tetragonal Zr₂VB₂ in #127 | r2SCAN | shear modulus 131.6 GPa | tensile modulus 314 GPa
hexagonal Y₄GeN₃ in #194 | r2SCAN | shear modulus 91.1 GPa | tensile modulus 223 GPa
monoclinic BiNbO₄ in #9 | r2SCAN | shear modulus 22 GPa | tensile modulus 56 GPa
MnFe in Imma | r2SCAN | shear modulus 59 GPa | tensile modulus 149 GPa
trigonal MnRu₂Al₃ in #164 | r2SCAN | shear modulus 113 GPa | tensile modulus 280 GPa
tetragonal Cs(O₂)₂Cl in #139 | r2SCAN | shear modulus 4 GPa | tensile modulus 10 GPa
tetragonal MnNbO₄ in #109 | r2SCAN+U | shear modulus 83 GPa | tensile modulus 217 GPa
rhombohedral Fe₄Be₂₃B₄ in #166 | r2SCAN | shear modulus 149 GPa | tensile modulus 344 GPa
hexagonal Ca₃C₃Se in #187 | r2SCAN | shear modulus 32 GPa | tensile modulus 83 GPa
orthorhombic TaRhCu in #63 | r2SCAN | shear modulus 85 GPa | tensile modulus 227 GPa
cubic NaPd₂Pb in #225 | r2SCAN+rVV10 | shear modulus 20 GPa | tensile modulus 57 GPa
YCu3Ru4O12 in Im-3 | r2SCAN+U | shear modulus 91 GPa | tensile modulus 241 GPa
monoclinic Cs₃SiTe₃ in #12 | r2SCAN | shear modulus 8 GPa | tensile modulus 19 GPa
triclinic MgSO₄·5H₂O in #2 | r2SCAN+rVV10 | shear modulus 19 GPa | tensile modulus 50 GPa
rhombohedral MgGaZrN₃ in #160 | r2SCAN | shear modulus 103 GPa | tensile modulus 259 GPa
orthorhombic Th₂BeSi₃ in #69 | r2SCAN | shear modulus 70 GPa | tensile modulus 175 GPa